Rh5RuY6 (010) surface (space group Cmmm), film thickness 21.5 Å by DFT-r2SCAN → mean NN distance 2.906 angstrom, height difference between the highest and lowest nuclei in the film 19.37 angstrom, smallest interatomic separation 2.774 angstrom
SiSn (space group I213) by PET-OMat-S (machine-learned potential) → volume 24.4 A^3/atom
InPt4Ba (space group F-43m), neutral indium antisite on the platinum site, 24-atom host supercell, chemical potentials taken from the elemental phases by DFT-PBEsol → formation energy E_f 0.20 eV
YbNi2Sn (space group Pm-3m) by DFT-HSE06 → density of electronic states g(E) within roughly 0.4 eV on either side of the Fermi level 0.533 states/eV per atom
CoFeMn2 (space group I4/mmm) by MACE-MPA-0 (machine-learned potential) → formation energy from the elements 0.03 eV/atom
GaZnIrTi (110) surface (space group F-43m), film thickness 10.8 Å by DFT-PBEsol → specific surface energy 1.71 J/m²
Pd2ScLa (space group P4/mmm), neutral lanthanum antisite on the palladium site, 32-atom host supercell, chemical potentials taken from the elemental phases by optPBE-vdW (remark: doubtful: it includes the strain energy of another functional's geometry) → formation energy E_f 2.84 eV
LaRu2Si2N (space group I4/mmm), (100) surface, 4.1 Å film by SCAN+rVV10 (remark: doubtful: it includes the strain energy of another functional's geometry) → specific surface energy 2.15 J/m²
GaPt2SrGe (space group P4/nmm), neutral missing strontium atom, cell size N_atoms = 30 by DFT-r2SCAN → average outward displacement of the defect's nearest neighbors -0.032 angstrom, displacement d_max of the most displaced host atom 0.080 angstrom
NiIr6Ru (space group P4/mmm), neutral iridium antisite on the nickel site, 32-atom host supercell, chemical potentials taken from the elemental phases by optPBE-vdW (remark: doubtful: it includes the strain energy of another functional's geometry) → formation energy E_f 0.12 eV
RhNb (space group P4/mmm), manganese incorporated on the rhodium sublattice, 1 in every 16 substituted by HISS (remark: doubtful) → total spin magnetic moment of the cell 2.324 μ_B
NaSnBr3 (sodium tin tribromide) (space group Cmc21), 2D sheet, layer count 1 by DFT (LDA) → calculated Eg^dir 2.542 eV
InPd3 (space group Pm-3m), germanium incorporated on the indium sublattice, 1 in every 8 substituted by LDA (VWN) → density of electronic states g(E) within roughly 0.4 eV on either side of the Fermi level 0.760 states/eV per atom
Y4Si3GeO14 (space group P21) by DFT-PBEsol → B0 151 GPa
Pt4La4Sr, thin (100)-oriented layer, with a thickness of about 10 Å, orientation given in the ordered crystal's own axes by DFT-r2SCAN → density of electronic states g(E) within roughly 0.2 eV on either side of the Fermi level 0.614 states/eV per atom
Pb6MgS7 (100) surface (space group C2/m), film thickness 12.9 Å by DFT (LDA) (remark: doubtful: it includes the strain energy of another functional's geometry) → specific surface energy 0.36 J/m²
Ca3Mg7Zn2 (space group C2/m), neutral Mg vacancy (6-fold site), 36-atom cell by DFT-HSE06 → density of electronic states g(E) within roughly 0.4 eV on either side of the Fermi level 0.497 states/eV per atom
SnGe3O8 (space group P2/m) by DFT-r2SCAN → a 4.485 angstrom, length of lattice vector b 2.958 angstrom, c-axis lattice parameter 9.020 angstrom
ZrMgN2 (110) surface (space group I41/amd), film thickness 11.0 Å by DFT (LDA) → valence band maximum below the vacuum level 4.23 eV
W3VO8 (space group Immm) by DFT-HSE06 → calculated band gap 0.00 eV
Sc4PS4 (space group I4/m), (110) surface, 17.3 Å film by HSEsol → density of electronic states g(E) within roughly 0.2 eV on either side of the Fermi level 0.251 states/eV per atom
K2BaThS4 (space group P2/m), La substituting for Th, 1 in 4 by r2SCAN+rVV10 → substitutional energy 1.79 eV
TlScGeBr6 (space group P312) by DFT (LDA) → calculated Eg^dir 2.654 eV
ZrMoN2 (space group R-3), neutral Mo vacancy (site 1 of 2), 48-atom cell, from the pure elements by DFT (LDA) (remark: doubtful: it includes the strain energy of another functional's geometry) → formation energy E_f 2.33 eV
SnCa2Te3 (space group Immm), bismuth incorporated on the tin sublattice, x_Bi = 11.1% by DFT (LDA) → calculated largest spacing between adjacent energy levels near the Fermi level 0.959 eV, calculated HOMO-LUMO energy gap ΔEHL 0.000 eV
ScAl3Se4Te2 (space group C2) by DFT-r2SCAN → average electron effective mass 0.36 m₀
BiCu2La5 (space group I4/mcm), tin incorporated on the bismuth sublattice, 1 in every 4 substituted by DFT-PBEsol → substitutional energy 0.21 eV
RuIr2NiAl4 (space group P4mm), (110) surface, 4.2 Å film by SOGGA (remark: doubtful: it includes the strain energy of another functional's geometry) → specific surface energy 2.57 J/m²
Ru3RhCo3 (space group R3m) by PET-OMat-S (machine-learned potential) → formation energy from the elements 0.16 eV/atom
LiRbBr2 (space group Immm) by WC → calculated largest spacing between adjacent energy levels near the Fermi level 4.246 eV, calculated HOMO-LUMO energy gap ΔEHL 4.246 eV
Co2CsS2 (100) surface (space group I4/mmm), film thickness 7.4 Å by DFT-r2SCAN (remark: doubtful: it includes the strain energy of another functional's geometry) → specific surface energy 0.57 J/m²
CdK2GeSe4 (space group I-42m) by DFT-r2SCAN → hole effective mass mh* harmonically averaged over directions 0.946 m₀